Simulation summary

Within HSE, a (1 0 0)-oriented Ta2Sn surface [I4/mmm, no. 139] (8.8 Å slab) is found to have a work function of 4.00 eV.

Within SG4, a thin (10-10)-oriented layer of MgCu3Zn2 (~11 Å thick, outermost Cu replaced by Ni) is found to have a work function of 4.18 eV.